Simulation summary

At the RPBE on r2SCAN geometries level, Zn-for-Zr substitution in amorphous ZrB2 (site-averaged) (remark: not checked against measurements; a learned potential made the glass; some hops differ from the host atom's; sites were chosen for an easy hop of the host's atom) shows a binding energy with an adjacent zirconium vacancy, positive when binding is favorable of 0.30 eV. According to RPBE on r2SCAN geometries, Ga on Zr's site in amorphous ZrB2 (mean over sites) (remark: not checked against measurements; a learned potential made the glass; some hops differ from the host atom's; sites were chosen for an easy hop of the host's atom) has a binding energy with an adjacent zirconium vacancy, positive when binding is favorable of 0.21 eV.